Computed values

Si on Al's site next to interstitial H in alpha-Al2O3 in R-3c (net spin 1 μB at charge -1 and 0 μB at charge -2, in a metastable form at charge -2) was studied in HISS, where its mass-weighted displacement ΔQ between the charge states (-1/-2) equals 1.69 amu^½ Å and its largest displacement of an atom between the charge states (-1/-2) equals 0.15 Å. Within HSE06, Ga on Ge's site next to In on Ge's site in diamond-cubic Ge in Fd-3m (net spin 0 μB at charge 0 and 1 μB at charge -1) (remark: the pair isn't bound at some charges) is found to have a mass-weighted displacement ΔQ between the charge states (0/-1) of 2.18 amu^½ Å and a largest displacement of an atom between the charge states (0/-1) of 0.12 Å. Within HISS, the (Au_{Si}–Cr_{i}) defect complex in diamond cubic silicon in #227 (net spin 2 μB at charge +1 and 3 μB at charge 0) (remark: may be a broken-symmetry spin state) is found to have a mass-weighted displacement ΔQ between the charge states (+1/0) of 0.96 amu^½ Å and a largest displacement of an atom between the charge states (+1/0) of 0.05 Å. Sr_{Ga} in β-gallium oxide (on the Ga site with 6 O neighbours at a mean 2.00 Å, net spin 2 μB at charge +1 and 1 μB at charge 0, in a metastable form at charge 0) was studied in HISS (remark: the same atoms are lower as another defect), where its mass-weighted displacement ΔQ between the charge states (+1/0) equals 3.08 amu^½ Å and its largest displacement of an atom between the charge states (+1/0) equals 0.25 Å. Ag on Si's site in zinc-blende SiGe in F-43m (an ordered alloy, net spin 2 μB at charge +1 and 1 μB at charge 0) was studied in HISS (remark: the spin is unsure), where its mass-weighted displacement ΔQ between the charge states (+1/0) equals 1.73 amu^½ Å and its largest displacement of an atom between the charge states (+1/0) equals 0.08 Å. The (N_{C}–O_{C}) defect complex in 4H-silicon carbide (on the hexagonal site of C and the hexagonal site of C, net spin 0 μB at charge +3 and 1 μB at charge +2) was studied in HISS (remark: the pair isn't bound at some charges), where its mass-weighted displacement ΔQ between the charge states (+3/+2) equals 3.27 amu^½ Å and its largest displacement of an atom between the charge states (+3/+2) equals 0.64 Å. Within HSE06, interstitial H near the interface of Si3N4 on the polar faces of Al0.25Ga0.75N (2.0 Å into the Al0.25Ga0.75N from interface 2, the N face, (000-1), of Al0.25Ga0.75N against Si3N4, bonded to 1 N at charge +1, bonded to 3 Al at charge -1) (remark: one site in one model; this method missed its lab check; includes rebonding) is found to have a mass-weighted displacement ΔQ between the charge states (+1/-1) of 3.7 amu^½ Å. Within HSE06, an As vacancy near the interface of Al2O3 on In0.5Ga0.5As(110) (5.0 Å into the In0.5Ga0.5As from interface 1, the upper (110) face of In0.5Ga0.5As against Al2O3, at a site bonded to 2 Ga + 2 In) (remark: one site in one model; one charge is only metastable; includes a wider rearrangement of the stack; not converged with the cell's size; this method missed its lab check; includes rebonding) is found to have a mass-weighted displacement ΔQ between the charge states (-1/-3) of 20.3 amu^½ Å. Within HISS, Si_{B} in h-boron nitride in #194 (net spin 0 μB at charge +1 and 1 μB at charge 0) is found to have a mass-weighted displacement ΔQ between the charge states (+1/0) of 5.81 amu^½ Å and a largest displacement of an atom between the charge states (+1/0) of 0.83 Å. Within HSE06, near-interface Zn_Hf in an a-HfO2/a-InGa3Zn2O8 stack (2.5 Å into the amorphous HfO2 from interface 2, at a site bonded to 6 O) (remark: one site in one model; a metastable level; includes a wider rearrangement of the stack; involves a charge at which the stack's own anions bond to each other; not converged with the cell's size; this method missed its lab check; includes rebonding) is found to have a mass-weighted displacement ΔQ between the charge states (0/-1) of 22.6 amu^½ Å. Na_{In} in bixbyite indium oxide in #206 (on the In site with 6 O neighbours at a mean 2.19 Å, net spin 1 μB at charge +1 and 0 μB at charge 0) was studied in HSE06 (remark: the same atoms are lower as another defect), where its mass-weighted displacement ΔQ between the charge states (+1/0) equals 2.87 amu^½ Å and its largest displacement of an atom between the charge states (+1/0) equals 0.18 Å. Within DD-r²SCAN, Fe_{Ge} in argutite (germanium dioxide) (net spin 4 μB at charge 0 and 5 μB at charge -1, in a metastable form at charge 0) is found to have a mass-weighted displacement ΔQ between the charge states (0/-1) of 1.23 amu^½ Å and a largest displacement of an atom between the charge states (0/-1) of 0.10 Å. Pt_{Zr} in baddeleyite (zirconia) (net spin 1 μB at charge -3 and 0 μB at charge -4, in a metastable form at charge -3) was studied in HSE06 (remark: it has rearranged away from the named sites; one charge is never the lowest (negative U)), where its mass-weighted displacement ΔQ between the charge states (-3/-4) equals 4.96 amu^½ Å and its largest displacement of an atom between the charge states (-3/-4) equals 0.32 Å. Within HSE06, the (Ti_{Hf}–H_{i}) defect complex in monoclinic hafnium oxide (net spin 0 μB at charge -1 and 1 μB at charge -2, in a metastable form at charge -2) (remark: one charge is never the lowest (negative U); the pair isn't bound at some charges) is found to have a mass-weighted displacement ΔQ between the charge states (-1/-2) of 2.67 amu^½ Å and a largest displacement of an atom between the charge states (-1/-2) of 0.60 Å. Within HSE06, near-interfacial O_i defect in an a-HfO2/a-In2O3 stack (1.0 Å into the amorphous In2O3 from interface 1, bonded to 1 Hf + 2 In at charge +2, bonded to 2 Hf + 2 In at charge -2) (remark: one site in one model; one charge is only metastable; the glass itself may hold the carrier; the defect moves or rebonds away from this site; not converged with the cell's size; its depth differs with its charge; this method missed its lab check; includes rebonding) is found to have a mass-weighted displacement ΔQ between the charge states (0/-1) of 27.3 amu^½ Å. Ti_{Y} in C-type yttrium oxide (on the Y site with 6 O neighbours at a mean 2.28 Å, net spin 1 μB at charge 0 and 2 μB at charge -1) was studied in HISS, where its mass-weighted displacement ΔQ between the charge states (0/-1) equals 1.79 amu^½ Å and its largest displacement of an atom between the charge states (0/-1) equals 0.16 Å. Within HSE06, a vacant Al site close to the coherent, pseudomorphic Al0.5Ga0.5N/GaN(0001) interface (6.0 Å into the Al0.5Ga0.5N from interface 2, the N face, (000-1), of GaN against Al0.5Ga0.5N, at a site bonded to 4 N) (remark: one site in one model; the defect moves or rebonds away from this site; not converged with the cell's size; this method missed its lab check; includes rebonding) is found to have a mass-weighted displacement ΔQ between the charge states (+3/0) of 11.5 amu^½ Å. Within HISS, Mn_{Al} in 2H-aluminum nitride (net spin 3 μB at charge +1 and 4 μB at charge 0) is found to have a mass-weighted displacement ΔQ between the charge states (+1/0) of 1.01 amu^½ Å and a largest displacement of an atom between the charge states (+1/0) of 0.13 Å. an N vacancy close to the SiO2/GaN interface for the two polar orientations of GaN (0.7 Å into the GaN from interface 2, the N face, (000-1), of GaN against SiO2, at a site bonded to 3 Ga + 1 Si) was studied in HSE06 (remark: one site in one model; the defect moves or rebonds away from this site; includes a wider rearrangement of the stack; this method missed its lab check; includes rebonding), where its mass-weighted displacement ΔQ between the charge states (+3/+1) equals 12.4 amu^½ Å. Within r2SCAN, the (B_{Ga}–Fe_{Ga}) defect complex in hexagonal gallium nitride (net spin 4 μB at charge +1 and 5 μB at charge 0) (remark: may be a broken-symmetry spin state) is found to have a mass-weighted displacement ΔQ between the charge states (+1/0) of 3.73 amu^½ Å and a largest displacement of an atom between the charge states (+1/0) of 0.54 Å. Within HISS, Bi_{Si} in sinoite (disilicon dinitride oxide) (net spin 1 μB at charge -2 and 0 μB at charge -3, in a metastable form at charge -2) (remark: it has rearranged away from the named sites; one charge is never the lowest (negative U); the same atoms are lower as another defect) is found to have a mass-weighted displacement ΔQ between the charge states (-2/-3) of 17.16 amu^½ Å and a largest displacement of an atom between the charge states (-2/-3) of 1.07 Å. B_{i} in diamond (carbon) (net spin 0 μB at charge -1 and 1 μB at charge -2, in a metastable form at charge -1) was studied in DD-r²SCAN (remark: the same atoms are lower as another defect), where its mass-weighted displacement ΔQ between the charge states (-1/-2) equals 0.74 amu^½ Å and its largest displacement of an atom between the charge states (-1/-2) equals 0.09 Å. F on O's site next to a vacancy of O in α-quartz SiO2 in P3221 (net spin 0 μB at charge +1 and 1 μB at charge 0) was studied in HSE06, where its mass-weighted displacement ΔQ between the charge states (+1/0) equals 4.71 amu^½ Å and its largest displacement of an atom between the charge states (+1/0) equals 0.75 Å. Within HISS, Tc_{Si} in beta-silicon nitride in #176 (net spin 0 μB at charge -1 and 1 μB at charge -2) is found to have a mass-weighted displacement ΔQ between the charge states (-1/-2) of 2.17 amu^½ Å and a largest displacement of an atom between the charge states (-1/-2) of 0.20 Å. Ca on Sn's site in rutile SnO2 in P42/mnm (net spin 1 μB at charge -1 and 0 μB at charge -2) was studied in HSE06, where its mass-weighted displacement ΔQ between the charge states (-1/-2) equals 3.07 amu^½ Å and its largest displacement of an atom between the charge states (-1/-2) equals 0.16 Å. Within HSE06, the (N_{O}–Zn_{Ga}) defect complex in InGaZnO4 (IGZO) in #10 (with its cations ordered, on the O site with 2 Ga + 2 Zn neighbours at a mean 1.99 Å, net spin 2 μB at charge +2 and 1 μB at charge +1, in a metastable form at charge +1) (remark: one charge is never the lowest (negative U)) is found to have a mass-weighted displacement ΔQ between the charge states (+2/+1) of 3.33 amu^½ Å and a largest displacement of an atom between the charge states (+2/+1) of 0.21 Å. H_i near the o-Hf0.5Zr0.5O2(100)/a-SiO2 interface (1.8 Å into the amorphous SiO2 from interface 1, bonded to 1 O at charge +1, bonded to 1 Si at charge -1) was studied in HSE06 (remark: one site in one model; this method missed its lab check; includes rebonding), where its mass-weighted displacement ΔQ between the charge states (+1/-1) equals 7.7 amu^½ Å. Within r2SCAN, V_{Si} in ZrSiO4 (zirconium silicate) in #141 (net spin 1 μB at charge -1 and 0 μB at charge -2, in a metastable form at charge -2) (remark: one charge is never the lowest (negative U)) is found to have a mass-weighted displacement ΔQ between the charge states (-1/-2) of 5.73 amu^½ Å and a largest displacement of an atom between the charge states (-1/-2) of 0.67 Å. Pd_{Ti} in rutile titanium dioxide (net spin 1 μB at charge -1 and 2 μB at charge -2) was studied in HSE06 (remark: depends on the cell's size), where its mass-weighted displacement ΔQ between the charge states (-1/-2) equals 2.24 amu^½ Å and its largest displacement of an atom between the charge states (-1/-2) equals 0.15 Å. Ga_{Mg} in rocksalt magnesium oxide (net spin 0 μB at charge +1 and 1 μB at charge 0) was studied in DD-r²SCAN (remark: one charge is never the lowest (negative U)), where its mass-weighted displacement ΔQ between the charge states (+1/0) equals 1.68 amu^½ Å and its largest displacement of an atom between the charge states (+1/0) equals 0.17 Å. Cu_{Hf} in HfSiO4 (hafnium silicate) in #141 (net spin 4 μB at charge +1 and 3 μB at charge 0) was studied in HISS (remark: the same atoms are lower as another defect; the spin is unsure), where its mass-weighted displacement ΔQ between the charge states (+1/0) equals 3.39 amu^½ Å and its largest displacement of an atom between the charge states (+1/0) equals 0.24 Å. Within r2SCAN, the (Si_{Hf}–V_{O}) defect complex in HfZrO4 (HZO) in #7 (on the O site with 2 Hf + 1 Zr neighbours at a mean 2.11 Å, net spin 1 μB at charge -1 and 0 μB at charge -2) (remark: it has rearranged away from the named sites) is found to have a mass-weighted displacement ΔQ between the charge states (-1/-2) of 3.15 amu^½ Å and a largest displacement of an atom between the charge states (-1/-2) of 0.35 Å.